Ni4SnSiO8 in F-43m / DD-r2SCANH / maximum atom-resolved spin moment 1.728 μ_B